First-principles data

G0W0 from r2SCAN + r2SCAN relaxation energies run on ordered Mg0.5Zn0.5O in Pmc21, #26, rhodium dopant on a magnesium site (RhMg), an ordered alloy (remark: less sure for a partly filled d or f shell; an unsure finite-size correction; the host's gap may be too narrow; not converged with the cell's size; not checked against measurements) finished: triple donor level (+3/+2) above E_v = 0.67 eV
HSE06 ΔSCF on r2SCAN geometries run on non-crystalline In–Ga–Zn oxide with [In]:[Ga]:[Zn] = 2:1:1, Zn atom (neighbours O at 1.94, 1.96, 1.98 and 2.01 Å; nearest metal Zn at 2.77 Å), defect-free, quenched sample 8 (remark: not checked against measurements; a learned potential made the glass) finished: XPS chemical shift ΔE_b of the Zn 2p level relative to its mean in the defect-free film = -0.34 eV
r2SCAN+rVV10 run on anatase TiO2(101), bare, reaction AlCl3 → AlCl2* + Cl* (dissociative adsorption), 1.16 nm² cell finished: zero-point energy correction to the activation barrier from the adsorbed state = 0.00 eV, zero-point energy correction to the transition-state energy relative to the separated reactants = 0.03 eV, zero-point correction to the adsorption energy of the unreacted molecule = 0.03 eV, ΔZPE of reaction from the separated reactants to the product = 0.04 eV
rev-vdW-DF2 run on a 2-atom Au cluster on monolayer MoSe2, unreacted with the surface (remark: the same calculation in r2SCAN+rVV10 missed its lab check) finished: heaped or upright minus flat-lying energy difference = -0.30 eV